DFT results

formula; case; functional; remark; result
Si(100)-(2×1), with one H on each dimer atom; reaction Si-H* + Hf(MeCp)2Me2 → Si-Me* + HfH(MeCp)2Me (Hf(MeCp)2Me2 = dimethylbis(methylcyclopentadienyl)hafnium), 1.18 nm² cell; ωB97M-V//r2SCAN+rVV10; "r2SCAN+rVV10 missed its lab check on barriers; crowded by its periodic images"; surface reaction barrier starting from the adsorbed state 1.24 eV
OH-terminated amorphous SiO2 (4.1 OH/nm²); reaction O-H* + SiMe3(NEt2) → O-SiMe3* + HNEt2 (first ligand exchange), 1.45 nm² cell; RPBE//r2SCAN+rVV10; "r2SCAN+rVV10 missed its lab check on barriers; a higher saddle may lie on the way; one patch of a glass that a learned potential made; the reference surface relaxed to a lower form; the saddle covers only a later part of the step"; "activation barrier from the start of the path 0.87 eV; apparent barrier referenced to separated reactants 0.73 eV; reverse activation energy from the adsorbed products 1.07 eV; overall barrier height, largest energy difference between any state and a later, higher one, counting desorption 0.87 eV"